## Zr4FeCo intermetallic (I422, No. 97)
DFT-r2SCAN results
compression modulus: 110 GPa

## Ca5Si2N6 (C2/c)
r2SCAN+rVV10 results
compression modulus: 107 GPa

## TbTh3 intermetallic (Pm-3m, No. 221)
DFT-r2SCAN results
compression modulus: 51 GPa

## aluminum tin arsenide Al35SnAs36 (P-3m1, No. 164)
DFT-r2SCAN results
compression modulus: 92 GPa

## zinc indium gallium oxide Zn2InGaO5 (P6_3/mmc, No. 194)
DFT-r2SCAN results
compression modulus: 173 GPa

## Sr2(CN2)Cl2 (C2/m)
r2SCAN+rVV10 results
compression modulus: 49 GPa

## lanthanum rhenium oxide La3Re2O10 (C2/m, No. 12)
DFT-r2SCAN results
compression modulus: 133 GPa

## Ba3Pb2(BO3)3Br (C222_1, No. 20)
DFT-r2SCAN results
compression modulus: 53 GPa

## Mg15WSi16O48 (Cm, No. 8)
DFT-r2SCAN results
compression modulus: 225 GPa

## Na4SeS (P4/mmm)
r2SCAN+rVV10 results
compression modulus: 29 GPa

## neptunium nickel silicide Np2Ni3Si5 (Ibam, No. 72)
DFT-r2SCAN results
compression modulus: 139 GPa

## LaScCu4 (P6/mmm)
r2SCAN+rVV10 results
compression modulus: 89 GPa

## rubidium copper selenide RbCuSe4 (P2_12_12_1, No. 19)
r2SCAN+rVV10 results
compression modulus: 21 GPa

## SbAsO4 (P2_1/m, No. 11)
r2SCAN+rVV10 results
compression modulus: 38 GPa

## CuGeAsTe (I212121)
r2SCAN+rVV10 results
compression modulus: 66 GPa

## Ni2CrSe4 (Imma)
DFT-r2SCAN results
compression modulus: 73 GPa

## Tb2Co2Al (Immm)
DFT-r2SCAN results
compression modulus: 84 GPa

## barium hafnium nitride BaHfN2 (P4/nmm, No. 129)
r2SCAN+rVV10 results
compression modulus: 116 GPa

## calcium gallium oxide CaGa2O4 (Pna2_1, No. 33)
DFT-r2SCAN results
compression modulus: 88 GPa

## nickel aluminum germanide Ni6AlGe (Fm-3m, No. 225)
DFT-r2SCAN results
compression modulus: 208 GPa

## SrCa5O6 (C2/m)
DFT-r2SCAN results
compression modulus: 112 GPa

## α-MnMoO4-type CrVO4 (C2/m, No. 12)
r2SCAN+U+rVV10 results
compression modulus: 167 GPa
expt.: CrVO4 (CrVO4-type, Cmcm): bulk modulus = 63 GPa

## LiGe3SbTe5 (R3m)
r2SCAN+rVV10 results
compression modulus: 38 GPa

## scandium tantalum carbide ScTa4C4 (I4/m, No. 87)
DFT-r2SCAN results
compression modulus: 246 GPa